We ran r2SCAN on Ag6 O8 Te1 in R-3 and found that its volume is 14 Å³ per atom.

When Ga3 N3 Sc2 Ti4 in C2/c is calculated with HSE06, the calculated band gap is 0.0 eV.

We ran r2SCAN on Na3 S3 Sb1 in P2$_{1}$3 and found that its distance to the next valence band is 0.00 eV.

We ran r2SCAN+rVV10 on Cl8 H2 Pu1 Sr1 in C2/m and found that its field gradient Vzz (Sr) is -6.24 ×10²¹ V/m², its field gradient's asymmetry (Sr) is 0.70, its quadrupole coupling size (Sr) is 46.1 MHz, its highest NQR line (Sr) is 7.36 MHz, its field gradient Vzz (H) is 1.66 ×10²¹ V/m² and its field gradient's asymmetry (H) is 0.04.

When In1 Ir1 Se3 in P3 is calculated with r2SCAN, the nearest neighbours (Ir–Se) is 2.51 Å, the nearest neighbours (In–Se) is 2.70 Å and the nearest neighbours (In–Ir) is 2.80 Å.

When Sr2PdAs3 in Fmmm is calculated with r2SCAN+rVV10, the mean Bader basin volume (Sr) is 19.2 Å³, the mean Bader basin volume (Pd) is 25.1 Å³ and the mean Bader basin volume (As) is 27.7 Å³.

We ran r2SCAN on Au1 Ti1 Zn1 in P-6m2 and found that its electrons per atom (filled shells, Ti 3d) is 3.0, its band centre from the Fermi level (filled shells, Ti 3d) is -1.62 eV, its electrons per atom (filled shells, Au 5d) is 9.6, its band centre from the Fermi level (filled shells, Au 5d) is -5.23 eV, its electrons per atom (filled shells, Zn 3d) is 9.9 and its band centre from the Fermi level (filled shells, Zn 3d) is -7.51 eV.

We ran r2SCAN with spin–orbit coupling on C$_{11}$H$_{15}$N$_{3}$O$_{4}$S in P-1 and found that its valence spin splitting is 0.00 meV, its valence spin splitting coefficient α is 0.00 eV Å, its conduction spin splitting is 0.00 meV and its conduction spin splitting coefficient α is 0.00 eV Å.

When Ga1 Sn1 Y2 in Amm2 is calculated with r2SCAN, the calculated band gap with spin-orbit coupling is 0.00 eV.

When Ba2AcSbO6 in C2/m is calculated with r2SCAN, the electrons per atom (filled shells, Sb 5s) is 0.7, the band centre from the valence band top (filled shells, Sb 5s) is -6.74 eV, the electrons per atom (filled shells, Sb 5p) is 1.1, the band centre from the valence band top (filled shells, Sb 5p) is -3.65 eV, the electrons per atom (filled shells, O 2p) is 5.1 and the band centre from the valence band top (filled shells, O 2p) is -1.47 eV.

When Mg1 Rh1 Sr1 Zn2 in P4/mmm is calculated with r2SCAN, the elastic constant (C11) is 155 GPa, the elastic constant (C12) is 21.1 GPa, the elastic constant (C13) is 17.7 GPa, the elastic constant (C33) is 136 GPa, the elastic constant (C44) is 2.8 GPa and the elastic constant (C66) is 12.0 GPa.

When Ir3 Mg2 Pt1 Sn4 in P-4m2 is calculated with r2SCAN, the states at the Fermi level per eV per atom of its element (Pt 5d) is 0.20, the states at the Fermi level per eV per atom of its element (Ir 5d) is 0.54, the states at the Fermi level per eV per atom of its element (Sn 5s) is 0.054 and the states at the Fermi level per eV per atom of its element (Sn 5p) is 0.38.